DFT results

At the HSE06 hybrid DFT level, a neutral F interstitial in Rb2MgCdF6 [Fm-3m, #225] (30-atom supercell) shows a calculated largest Eg near the Fermi energy of 3.966 eV, a calculated E_gap (HOMO-LUMO) of 3.352 eV, a net spin magnetic moment per cell of 1 μ_B and a maximum local spin moment of 0.495 μ_B.
According to HSE06 hybrid DFT, Zn7S6Te [R3m, #160] has a calculated largest Eg near the Fermi energy of 1.053 eV and a calculated E_gap (HOMO-LUMO) of 1.053 eV.